First-principles data

Al$_5$P$_2$As$_2$Sb (R3m, rhombohedral) was studied in SevenNet-l3i5 (machine-learned potential), where its G$_{Hill}$ equals 31.30 GPa, its VRH-averaged elastic modulus E equals 80.78 GPa, its elastic modulus C$_{11}$ equals 111.8 GPa, its elastic modulus C$_{12}$ equals 43.37 GPa, its elastic modulus C$_{13}$ equals 37.96 GPa and its elastic modulus C$_{33}$ equals 115.8 GPa.

Ta3W4Mo2 (P-3m1) was studied in r2SCAN+SOC, where its mean atomic volume equals 16.4 Å³ per atom.

Within vdW-DF2, the point defect As$_{S}$ (next to 4 Bi) in SrBi$_2$S$_4$ (Cmcm, orthorhombic) (12.5% As) is found to have a net magnetic moment of the simulation cell (spin only) of 0.944 μ_B and a maximum local spin moment of 0.595 μ_B.

Within optB88-vdW, the (001) face of CaIrGa$_4$ (Pmma, orthorhombic) (13.8 Å film) is found to have a D(E) averaged from about 0.2 eV below to about 0.2 eV above E$_F$ of 0.403 states/eV per atom.

MgCu$_9$Sn$_2$ (R$\bar{3}$m, rhombohedral) was studied in r2SCAN, where its D(E) averaged from about 0.4 eV below to about 0.4 eV above E$_F$ equals 0.327 states/eV per atom.

Within vdW-DF-C09, the point defect Sn$_{Bi}$ in Sr$_3$BiO$_6$ (R$\bar{3}$, rhombohedral) (1 in 4) (remark: doubtful: it includes the strain energy of another functional's geometry) is found to have an energy of substitution of -0.81 eV.

Within SG4, ZrTaC2 (P3m1) is found to have a D(E) averaged from about 0.4 eV below to about 0.4 eV above E$_F$ of 0.269 states/eV per atom.

Ti2CrCN2 (Immm) was studied in MS-B86bl (remark: doubtful: it includes the strain energy of another functional's geometry), where its formation energy per atom equals -1.04 eV/atom.

A 2D form of AsP$_3$ (Pm, monoclinic) (1 layer) was studied in rVV10, where its computed bandgap energy equals 1.76 eV.

Within r2SCAN, a neutral O interstitial in SrPd6Si4 (P-6m2) (33-atom cell) is found to have a displacement d$_{max}$ of the most displaced host atom of 0.259 angstrom.

Within HSE06, the (110) surface of ScAgZn2 (F-43m) (11.3 Å film) (remark: doubtful) is found to have a D(E) averaged from about 0.2 eV below to about 0.2 eV above E$_F$ of 0.385 states/eV per atom.

Within PET-OMAD-S (machine-learned potential), Sc4Mo4B3C3 (P-1) is found to have a polycrystalline shear wave velocity of 4.134 km/s and a Debye temperature from elastic wave velocities of 576.2 K.

Within HSE06, the (11-20) surface of BaMgBiH (P3m1) (9.6 Å film) is found to have a computed smallest direct gap of 2.037 eV.

Within rev-vdW-DF2, LaH2Cl (C2/m) is found to have a mean atomic volume of 17.1 Å³ per atom.

The point defect Pb$_{Ga}$ (4-fold site) in In$_4$Ga$_2$N$_5$As (P1, triclinic) (1 in 4) was studied in LDA (remark: doubtful: it includes the strain energy of another functional's geometry), where its energy of substitution equals 1.85 eV.

CuTeSe (P2$_1$3, cubic) was studied in HSE06, where its D(E) averaged from about 0.4 eV below to about 0.4 eV above E$_F$ equals 0.508 states/eV per atom.